We ran r2SCAN meta-GGA on Ba₂GaSbO₆ in #225 and found that its B_0 is 161 GPa.
We ran HSE06 hybrid DFT on AlRuPdIn in #216 and found that its B_0 is 179 GPa.
When HfAsBi in P4/nmm is calculated with PET-MAD-S 1.6 (machine-learned potential), the B_0 is 89 GPa.
When Y2Rh6BC in Fm-3m is calculated with r2SCAN meta-GGA, the B_0 is 204 GPa.
We ran SevenNet-0+D3(BJ) (machine-learned potential) on CsZnSb in #194 and found that its B_0 is 18 GPa.
When In₃BiO₇ in #63 is calculated with GGA-PBEsol, the B_0 is 158 GPa.
We ran GGA-PBEsol on CuInSn in #216 and found that its B_0 is 73 GPa.
When Ba₂Ag₈ZnHg in #187 is calculated with PET-MAD-S 1.6 (machine-learned potential), the B_0 is 56 GPa.
When HfNbRh₆ in #123 is calculated with PET-OMat-S (machine-learned potential), the B_0 is 229 GPa.
We ran PET-OMat-S (machine-learned potential) on BaLa₂Ag₃ in #123 and found that its B_0 is 36 GPa.
We ran SevenNet-0 (machine-learned potential) on CsRbNaAlH₆ in #216 and found that its B_0 is 23 GPa.
We ran BEEF-vdW on NbPt₃ in #123 and found that its B_0 is 209 GPa.